DFT results

non-crystalline La–Hf–O (23 at.% La, 14.1 at.% Hf and 62.8 at.% O) | r2SCAN+rVV10 (remark: a learned potential made the glass) | electronic dielectric constant: 4.26 | static dielectric constant: 24.6
amorphous Zr54Al23Sc23 oxide | r2SCAN+rVV10 (remark: a learned potential made the glass) | electronic dielectric constant: 4.31 | static dielectric constant: 19.9
amorphous B67Si33 oxynitride with 50% N | r2SCAN+rVV10 (remark: a learned potential made the glass) | electronic dielectric constant: 2.89 | static dielectric constant: 4.98
amorphous Hf67Nb33 oxide | r2SCAN+rVV10 (remark: a learned potential made the glass) | electronic dielectric constant: 4.52 | static dielectric constant: 20.9
amorphous La37Hf34Al29 oxide | r2SCAN+rVV10 (remark: a learned potential made the glass) | electronic dielectric constant: 3.88 | static dielectric constant: 18.9
amorphous Mg45Hf31Zr24 oxide | r2SCAN+rVV10 (remark: a learned potential made the glass) | electronic dielectric constant: 3.90 | static dielectric constant: 19.8
non-crystalline Nb–Zr–O (15.4 at.% Nb, 15.4 at.% Zr and 69.2 at.% O) | r2SCAN+rVV10 (remark: a learned potential made the glass) | electronic dielectric constant: 4.70 | static dielectric constant: 22.9
non-crystalline SiSe (atomic ratio Si:Se = 46:54) | r2SCAN+rVV10 (remark: a learned potential made the glass) | electronic dielectric constant: 6.14 | static dielectric constant: 7.96